{"formula": "LaBa4O5", "sg": "#79", "xc": "GGA-PBEsol", "remark": "without LO-TO splitting", "ω_max(Γ) [1/cm]": 352}
{"formula": "Al5Ga2P4As3", "sg": "#160", "case": "neutral Al on the As site (site 1 of 3), 42-atom cell, from the pure elements", "xc": "PBEsol+D3(BJ)", "remark": "doubtful: it includes the strain energy of another functional's geometry", "energy of formation [eV]": 3.42}